transition-state theory on HSE06-D3(BJ)//r2SCAN+rVV10 predicts that RuO4 adsorbed on dried amorphous SiO2, with strained, exposed Si and 1.4 free OH per nm² (1.45 nm² cell, gas at 10 Pa) (remark: not checked against measurements; one patch of a glass that a learned potential made; the slab has a lower form) has a log10 θ_mol,eq (fractional, non-reactive) at 250 °C of -6.5.